SrRb2Br4 (Pbam, orthorhombic) by r2SCAN -> E_form -2.19 eV atom⁻¹
InSbSe (Pm) by r2SCAN -> E_form -0.45 eV atom⁻¹
AlLaH6 (R-3m, rhombohedral) by HSE06 -> E_form -0.40 eV atom⁻¹
Hf3AlN2 (P63/mmc, hexagonal) by PBEsol -> E_form -1.40 eV atom⁻¹
ZrTe4 (P4/mcc) by r²SCAN+rVV10 -> E_form -0.66 eV atom⁻¹
RuCuGa2 (Fm-3m) by r2SCAN -> E_form -0.13 eV atom⁻¹
Sn5O6 (P21/c, monoclinic) by r²SCAN+rVV10 -> E_form -1.56 eV atom⁻¹
ordered DySe0.5S0.5 (R3m, rhombohedral) by r2SCAN -> E_form -2.17 eV atom⁻¹
K3InSb2 (Ibam) by r²SCAN+rVV10 -> E_form -0.56 eV atom⁻¹
Ga2Se3 (R-3m, rhombohedral) by r²SCAN+rVV10 -> E_form -0.53 eV atom⁻¹ [observed: Ga2Se3 (phase not stated): formation enthalpy = -406 kJ/mol]
VTi2O5 (Cc, monoclinic) by r²SCAN+U -> E_form -3.02 eV atom⁻¹
CoMo2B2 (Immm, orthorhombic) by r2SCAN -> E_form -0.46 eV atom⁻¹